Calculated properties

Crystal & Symmetry & Case & Functional & Remark & Result \\
\hline
wurtzite-structure GaN with 33.3% of its cation sites occupied by La & - & (0001) film at 0% biaxial strain, one quasi-random Ga32La16N48 cell & r²SCAN+rVV10 & - & mean Bader charge of Ga 1.59 e; mean Bader charge of La 1.82 e; mean Bader charge of N -1.67 e \\
a 2-atom Rh cluster on β-Si3N4(0001) with 6.0 Si-H and 6.0 NH per nm² & - & lowest form found, including any reaction with the surface & r²SCAN+rVV10 & it reacts with the surface, and a lower structure may well be missing & shortest Rh-Rh distance within the cluster 2.54 Å; shortest distance to a surface H atom 1.58 Å; net Bader charge on the cluster -0.85 e; net Hirshfeld spin moment on the cluster 0.0 μB; adhesion energy against the free cluster frozen in this shape (positive if bound) 5.20 eV \\
AlSb (aluminium antimonide) & F$\bar{4}$3m, no. 216 & S_Sb at the (111) intrinsic stacking fault, charge +1 & PBEsol on rescaled r²SCAN geometries (VASP) & not checked against measurements; uncertain by about 0.005 eV from the potential step across the fault & segregation energy (on the site nearest the fault plane, negative if bound, from the side of the polar fault on which the guest's energy is lower) 0.002 eV \\
two-atom system of uncharged Si and Nb in free space & - & lowest electronic state found, spin-unrestricted & scalar-relativistic r²SCAN & - & expectation value of S² (1.8 Å apart) 3.78; expectation value of S² (2 Å apart) 3.83 \\
LuAuGe & P6$_3$mc, no. 186 & r2SCAN structure & DFT-HSE06 & - & mean Fermi velocity 5.30 ×10⁵ m/s \\
the first transition state in the aqueous cleavage of the Si-C bond of Si(OH)3-CH2SiH3 (a cluster model of SiC or SiCO) by HF & - & 4 further explicit waters, etchant at 1 mol/L, dissociative path; at this point: Si-C breaks and 2 H transfers & ωB97M-V/SMD//B3LYP-D4 & - & Si-C Wiberg bond order (bond to the leaving group) 0.50; intrinsic atomic orbital charge on the central Si 1.92 e; intrinsic atomic orbital charge on the leaving C -1.12 e \\
amorphous In-Zn-O with In:Zn = 1:1 & - & O atom (bonded to 4 In; 3.10 Å from the defect) at an O vacancy (charge +2; the missing O was bonded to 2 In and 1 Zn; nearest metals In at 2.0 Å, In at 2.1 Å, Zn at 2.8 Å, Zn at 3.3 Å and Zn at 3.5 Å) & DFT-r2SCAN & not checked against measurements; a learned potential made the glass; without the cell's charged background, about 0.2 eV higher per unit of positive charge; with the core hole its sign may differ & initial-state O 1s binding-energy shift (relative to its element's mean in the defect-free film) 0.04 eV; initial-state O 1s binding-energy shift (relative to the same atom without the defect) -0.01 eV \\
elementary step SiBrCH$_3$* + * → CH$_3$* + SiBr* on Si-terminated TiSi$_2$(111) in the C54 phase & - & - & optB88-vdW//rev-vdW-DF2 & not checked against measurements & reaction energy (each species adsorbed separately) 0.51 eV \\
gaseous Rh(CO)(PF3) & - & name: carbonyl(trifluorophosphine)rhodium & PBE0-D3(BJ)//ωB97X-D3(BJ) & not checked against measurements & vertical ionization energy 8.22 eV; adiabatic ionization energy 7.65 eV; vertical electron affinity 1.49 eV; adiabatic electron affinity 2.21 eV; anion vertical detachment energy 2.78 eV \\
amorphous In-Zn-O with In:Zn = 1:3 & - & In atom (bonded to 5 O; 3.92 Å from the defect) at interstitial H (charge -1; as H on metal; nearest metals Zn at 1.6 Å, Zn at 1.7 Å, In at 2.7 Å, Zn at 2.7 Å and In at 2.8 Å) & DFT-r2SCAN & not checked against measurements; a learned potential made the glass; usually not the lowest form at this charge; without the cell's charged background, about 0.2 eV higher per unit of positive charge; with the core hole its sign may differ & initial-state In 1s binding-energy shift (relative to its element's mean in the defect-free film) -0.03 eV; initial-state In 1s binding-energy shift (relative to the same atom without the defect) -0.22 eV \\
interstitial Ru in amorphous Ga$_2$O$_3$ & - & mean over cells' lowest sites & DFT-r2SCAN & not checked against measurements; a learned potential made the glass; charge or spin leaves the guest in some cells; an electronic state is unsure; a charge between them is left out, as it didn't stay on the guest; inside a band & transition level above valence band (+1/-1) 2.68 eV \\
wet-etch reaction in which OH⁻(aq) breaks the Si-Si bond of silicon native oxide modeled as a SiH(OSiH$_3$)(SiH$_3$)-SiH$_3$ cluster & - & 3 further explicit waters, etchant at 1 mol/L, associative path & ωB97M-V/SMD//B3LYP-D4 & this method missed its lab check & electronic energy of the product complex relative to the separated reactants -171.9 kJ/mol \\